Computed values

Ag3AuBa3, thin (100)-oriented layer, thickness ≈ 11 Å, indices referred to the ordered cell, Cd substituted for the outermost Ag; HSE06; calculated band gap: 0.00 eV
MoLa2LiO6 in P21/c; r2SCAN50 (remark: doubtful); calculated largest gap near EF: 5.208 eV
Zn3Cd4S4Se3 in R3m, P_S center (site 3 of 4), 1 of 12 replaced; PBEsol (remark: doubtful: it relaxed to a cell whose proportions differ from the given one's by over 8%); energy of substitution: 2.35 eV
Nb5Te4(110) in I4/m, d_slab = 14.5 Å; PET-MAD-S 1.6 (machine-learned potential); surface formation energy: 0.41 J/m^2
LaFI2 in P63/mmc; BLYP+D3(BJ); E_form: -2.96 eV/atom
LiSrAs in Pnma, (010) surface, 11.2 Å film; HSE06; calculated lowest direct bandgap: 1.537 eV
SiBiSe3 in R-3, In_Si center, 1 of 6 replaced; rVV10 (remark: doubtful); total spin moment ms of the cell: 0.111 Bohr magnetons; maximum local spin moment: 0.012 Bohr magnetons
In3GaAlSb5 in Imm2, (100) surface, 4.5 Å film; PBEsol; surface formation energy: 0.42 J/m^2
Co3Fe4(001) in I4/mmm, d_slab = 9.8 Å; r2SCAN; E_vac − EF: 3.81 eV
CuAg2PS4(100) in I-4, d_slab = 8.3 Å; HSE03; calculated lowest direct bandgap: 2.337 eV
AlPd6Ta in P4/mmm; PBEsol; volume per atom: 14.6 Å³/atom
Ni2Co3Fe in C2/m; PET-OMat-S (machine-learned potential); E_form: -0.01 eV/atom
W2Zr2C3 in R-3m, Fe_W center, 1 of 8 replaced; HSE06; N(E) within ~0.4 eV of EF: 0.212 states/eV per atom; electron spin polarization in an energy window around EF: -3.50 %; total spin moment ms of the cell: 2.988 Bohr magnetons; maximum local spin moment: 3.179 Bohr magnetons
CuNiZrSi2 in I-4m2, Nb_Zr center, 1 of 5 replaced; OFR2 (remark: doubtful: it includes the strain energy of another functional's geometry); energy of substitution: 1.40 eV
TaNiO4(110) in I41md, d_slab = 11.6 Å; HSE06; maximum local spin moment: 1.042 Bohr magnetons
Ni6PdCo2(001) in C2/m, d_slab = 14.2 Å; LDA; total magnetic moment per atom: 0.85 μ_B/atom
A15 V3Au in Pm-3n, Co substituting for Au, 1 in 8; r2SCAN+rVV10; N(E) within ~0.4 eV of EF: 1.299 states/eV per atom
PtAg15 in P-6m2, neutral C interstitial, 32-atom cell, Pt-rich; r2SCAN (remark: doubtful: it includes the strain energy of another functional's geometry); defect formation energy: 3.53 eV
Hf2MoSi2 in P4/mbm; r2SCAN; bulk modulus: 183 GPa
CuPt3Sc3Ge2 in P31m, Zr_Sc center, 1 of 9 replaced; PBEsol; energy of substitution: 0.21 eV
Au5Ag2Cu in C2/m, neutral Cu vacancy, 32-atom cell; HISS; N(E) within ~0.4 eV of EF: 0.226 states/eV per atom
IrB (iridium monoboride) in P4/nmm, (100)-oriented surface, d_slab = 17.1 Å; HSE06; N(E) within ~0.2 eV of EF: 0.272 states/eV per atom
Cu4Au(110) in I4/m, d_slab = 4.1 Å; r2SCAN; calculated band gap: 0.00 eV
La6NO5(010) in C2/m, d_slab = 5.4 Å; PBEsol; calculated band gap: 0.00 eV